Task: estimate the GGA-PBEsol result for MgPbZnSe3 (P63mc) (at 6 GPa).
Answer: hole effective mass m$_{h}$* harmonically averaged over directions 0.496 m_e

Task: estimate the r²SCAN result for BaMgAg2V2O8 (P-3) (remark: doubtful).
Answer: hole effective mass m$_{h}$* harmonically averaged over directions 2.255 m_e